Simulation summary

Within PET-OMAD-S (machine-learned potential), MgSiAs2 [Pna21] is found to have a volume per atom of 23.5 Å³ per atom.
Within PBE+U, Ba<sub>2</sub>La<sub>2</sub>Ni<sub>4</sub>O<sub>11</sub> [Cmmm] is found to have a volume per atom of 12.8 Å³ per atom.
Within DFT-PBEsol, TaNbW<sub>2</sub>Mo<sub>2</sub> [Amm2] (+1.6% isotropic strain within the (100) plane) is found to have a volume per atom of 16.4 Å³ per atom.
Within DFT-PBEsol, ZrTiN2 [P-3m1] is found to have a volume per atom of 10.9 Å³ per atom.